Formula; Space group; Functional; Remark; Highest-frequency Γ mode without LO–TO splitting [cm⁻¹]
MgCu₂SiSe₃Te; Cm, No. 8; DFT-PBEsol; without LO-TO splitting; 391
Y₄AgZn; P4/mmm, No. 123; PET-OMAD-S (machine-learned potential); without LO-TO splitting; 143
ZrRh₈Sb₂; Immm, No. 71; PET-OMAD-S (machine-learned potential); without LO-TO splitting; 215
Mg₃HfTi₂N₆; C2/m, No. 12; DFT-PBEsol; without LO-TO splitting; 691
Hf3NbC2Si2; P3m1; PET-OMat-S (machine-learned potential); without LO-TO splitting; 601
Hf4Se; I-42d; DFT-PBEsol; without LO-TO splitting; 226
CrTiZrN₃; I4mm, No. 107; DFT-PBEsol; without LO-TO splitting; 684
HfAuAg; P4/nmm, No. 129; PET-OMAD-S (machine-learned potential); without LO-TO splitting; 156